| Formula | Case | Functional | Remark | Isotropic ⁹¹Zr HFCC [MHz] |
|---|---|---|---|---|
| monoclinic ZrO<sub>2</sub> | defect pair of gallium incorporated on the zirconium sublattice and nitrogen incorporated on the oxygen sublattice, charge +3, spin 1/2, on the O site with 3 Zr at a mean 2.09 Å, about C1 symmetry, nucleus: Zr with 6 O at 2.00 to 2.29 Å and 1 N at 2.79 Å, 2.79 Å from the atom with the most spin | HSE06 | the isotropic part is numerically unsure by about 3 MHz; the isotropic part lacks core polarization | 6.93 |